LaPdSn (Pnma), r2SCAN structure, axes b < a < c; r2SCAN with spin–orbit coupling; ballistic conductance per area (across the (111) plane): 0.390 ×10¹⁵ S/m²
TaTe4 (#124), DFT-r2SCAN optimised crystal structure; HSE (remark: without dispersion, so weakly bound layers or chains may lie too far apart); ballistic conductance per area (across the (001) plane): 0.253 ×10¹⁵ S/m²; ballistic conductance per area (across the (100) plane): 0.118 ×10¹⁵ S/m²; ballistic conductance per area (across the (110) plane): 0.117 ×10¹⁵ S/m²; ballistic conductance per area (across the (101) plane): 0.208 ×10¹⁵ S/m²; ballistic conductance per area (across the (111) plane): 0.183 ×10¹⁵ S/m²
RhPb (P6/mmm); TASK (remark: not checked against measurements; the lattice has imaginary phonons at 295 K in one or more functionals); ballistic conductance per area (across the (0001) plane): 0.817 ×10¹⁵ S/m²; ballistic conductance per area (across the (10-10) plane): 0.231 ×10¹⁵ S/m²; ballistic conductance per area (across the (11-20) plane): 0.235 ×10¹⁵ S/m²; ballistic conductance per area (across the (10-11) plane): 0.624 ×10¹⁵ S/m²; ballistic conductance per area (mean over all planes): 0.471 ×10¹⁵ S/m²
Zr3Cu4Ge2 (#189), DFT-r2SCAN optimised crystal structure; GGA-PBEsol; ballistic conductance per area (across the (0001) plane): 0.200 ×10¹⁵ S/m²; ballistic conductance per area (across the (10-10) plane): 0.215 ×10¹⁵ S/m²; ballistic conductance per area (across the (11-20) plane): 0.214 ×10¹⁵ S/m²; ballistic conductance per area (across the (10-11) plane): 0.219 ×10¹⁵ S/m²
LaRu3Si2 (P6/mmm), r2SCAN structure; HSE; ballistic conductance per area (across the (0001) plane): 0.284 ×10¹⁵ S/m²; ballistic conductance per area (across the (10-10) plane): 0.130 ×10¹⁵ S/m²; ballistic conductance per area (across the (11-20) plane): 0.128 ×10¹⁵ S/m²; ballistic conductance per area (across the (10-11) plane): 0.266 ×10¹⁵ S/m²
V2GeC (#194), DFT-r2SCAN optimised crystal structure; HSE; ballistic conductance per area (across the (0001) plane): 0.548 ×10¹⁵ S/m²; ballistic conductance per area (across the (10-10) plane): 0.473 ×10¹⁵ S/m²; ballistic conductance per area (across the (11-20) plane): 0.468 ×10¹⁵ S/m²; ballistic conductance per area (across the (10-11) plane): 0.476 ×10¹⁵ S/m²
LaPd2Al2 (#129), DFT-r2SCAN optimised crystal structure; LAK; ballistic conductance per area (across the (001) plane): 0.270 ×10¹⁵ S/m²; ballistic conductance per area (across the (100) plane): 0.722 ×10¹⁵ S/m²; ballistic conductance per area (across the (110) plane): 0.690 ×10¹⁵ S/m²; ballistic conductance per area (across the (101) plane): 0.674 ×10¹⁵ S/m²; ballistic conductance per area (across the (111) plane): 0.664 ×10¹⁵ S/m²
Td-WTe2, crystal structure from r²SCAN, cell edges a, b, c in order of increasing length; r2SCAN with spin–orbit coupling (remark: without dispersion, so weakly bound layers or chains may lie too far apart; its Fermi surface is small, so slight doping could change this greatly); ballistic conductance per area (across the (001) plane): 0.00951 ×10¹⁵ S/m²; ballistic conductance per area (across the (100) plane): 0.0270 ×10¹⁵ S/m²; ballistic conductance per area (across the (010) plane): 0.0312 ×10¹⁵ S/m²; ballistic conductance per area (across the (110) plane): 0.0283 ×10¹⁵ S/m²; ballistic conductance per area (across the (101) plane): 0.0264 ×10¹⁵ S/m²; ballistic conductance per area (across the (011) plane): 0.0290 ×10¹⁵ S/m²